Computed values

Task: estimate the HSEsol result for tetragonal Sc2ZrTiCu8 [I4/mmm].
Answer: density of states within about 0.4 eV of the Fermi level 0.249 states/eV per atom, spin polarisation near the Fermi level -4.48 % and largest spin moment on one atom 0.797 μB

Q: What does r2SCAN give for orthorhombic Mg3ZrSc2Pd6 [Immm]?
A: The density of states within about 0.4 eV of the Fermi level is 0.568 states/eV per atom.

Task: estimate the rSCAN result for trigonal LiZrSe2 [P-3m1].
Answer: density of states within about 0.4 eV of the Fermi level 0.406 states/eV per atom

Task: estimate the r2SCAN result for PdCl3F [Cm].
Answer: density of states within about 0.4 eV of the Fermi level 0.549 states/eV per atom, highest zone-centre vibration of the computed cell 602.0 cm⁻¹ and energy of mixing from PdF4 and PdCl4 in the I41md structure 15.02 meV/atom

Q: What does rev-vdW-DF2 give for trigonal TaNb2N3 [P31m] (in the TaW2N3 lattice)?
A: The density of states within about 0.4 eV of the Fermi level is 0.340 states/eV per atom.

Q: What does LDA give for hexagonal NiSn [P63/mmc]?
A: The density of states within about 0.4 eV of the Fermi level is 0.518 states/eV per atom.

Task: estimate the WC result for monoclinic TaNb2Ru6Pt3 [C2/m].
Answer: density of states within about 0.4 eV of the Fermi level 0.742 states/eV per atom and energy of mixing from NbRu2Pt and TaRu2Pt in the P4/mmm structure 0.010 meV/atom

Q: What does r2SCAN give for orthorhombic In4NAs3 [Pmm2]?
A: The density of states within about 0.4 eV of the Fermi level is 0.047 states/eV per atom and the highest zone-centre vibration of the computed cell is 479.5 cm⁻¹.

Task: estimate the AM05 result for orthorhombic AlAg [Pmmn].
Answer: density of states within about 0.4 eV of the Fermi level 0.259 states/eV per atom, Drude plasma energy (mean over directions) 6.663 eV and resistivity times mean free path, ρλ (mean over directions) 12.75 10⁻¹⁶ Ω m²

Q: What does r2SCAN+rVV10 give for rhombohedral Ta6CN5 [R32]?
A: The density of states within about 0.4 eV of the Fermi level is 0.311 states/eV per atom.

Task: estimate the LDA result for monoclinic Zr2GaN [Cm].
Answer: density of states within about 0.4 eV of the Fermi level 0.391 states/eV per atom

Task: estimate the r2SCAN result for monoclinic Sc6AsPS4 [C2/m].
Answer: density of states within about 0.4 eV of the Fermi level 0.439 states/eV per atom